GGA-PBEsol run on Ta5Cr (space group C2/m, #12) finished: B0 = 213 GPa
GGA-PBEsol run on Sr7MgSi4 (space group P-43m, #215) finished: B0 = 32 GPa
PET-OMAD-S (machine-learned potential) run on TaNbTiN3 (space group Amm2) finished: B0 = 286 GPa
MACE-MPA-0 (machine-learned potential) run on Cu2Pt3 (space group P-3m1, #164) finished: B0 = 157 GPa
GGA-PBEsol run on CuO (space group P42/mmc) finished: B0 = 167 GPa
PET-MAD-S 1.6 (machine-learned potential) run on K2PbBiSb (space group Ima2, #46) finished: B0 = 13 GPa
MACE-MPA-0 (machine-learned potential) run on CaAgZn2Al (space group Imm2, #44) finished: B0 = 53 GPa
GGA-PBEsol run on Ir2In2B (space group Immm, #71) finished: B0 = 169 GPa